DFT-PBEsol run on ordered Hf0.5Zr0.5Si(010) slab in No. 26, d_slab = 10.6 Å (remark: doubtful: it includes the strain energy of another functional's geometry) finished: surface formation energy = 2.54 J m-2
DFT-PBEsol run on MoTi(110) slab in No. 221, d_slab = 8.8 Å finished: workfunction = 4.64 eV
PET-OMAD-S+D3(BJ) (machine-learned potential) run on AlB3P4 in No. 215 finished: arithmetic mean of the Voigt and Reuss shear moduli = 89.37 GPa, VRH Young's modulus = 220.3 GPa, elastic constant C11 = 228.4 GPa, elastic constant C12 = 91.78 GPa, elastic constant C44 = 107.0 GPa
PBE+D3(BJ) run on MoWS3Se in P3m1, neutral Mo vacancy (next to 3 S and 3 Se), 36-atom cell, from the pure elements finished: formation enthalpy = 5.74 eV
rVV10 run on 2H-tungsten ditelluride, two-dimensional structure, 4-layer-thick film finished: energy of cleavage = 0.47 J m-2
PET-OMat-S (machine-learned potential) run on CuPt-ordered Ga2AsSb in R3m, (11-20) surface, 4.2 Å film finished: surface formation energy = 0.37 J m-2
PBE+D3(BJ) run on 3R-molybdenum disulfide in No. 160, two-dimensional structure, 5-layer-thick film finished: electron effective mass = 0.74 m_0
DFT-PBEsol run on LiAgTa2Te6(010) slab in No. 12, d_slab = 7.3 Å finished: E_vac − E_CBM = 4.81 eV